Calculated properties

[RPBE//rev-vdW-DF2] reaction H2* → 2 H* on Ru(0001) precovered with 2.5 chd per nm², 1.59 nm² cell, chd: 1,3-cyclohexadiene (remark: not checked against measurements; an adsorbed state may be short-lived): reaction energy E_rxn, non-interacting separate adsorbates = -0.65 eV